Simulation summary

With LAK, we obtain for TiMo4Cr3N8 in #156 a DOS within ~0.4 eV of E_F of 0.530 states/eV per atom.